Computed values

rev-vdW-DF2 on r²SCAN+rVV10 geometries run on vitreous HfAl2O5, one Kr atom (remark: not checked against measurements; a learned potential made the glass; in some cells one of the path's saddles is unconfirmed, so the barrier may be too low, or a lower path may be missing, or counted from a lower form of the glass) finished: median E_a for diffusion (highest transition state on the easiest route through the glass vs. the most stable site, n = 5 cells) = 4.11 eV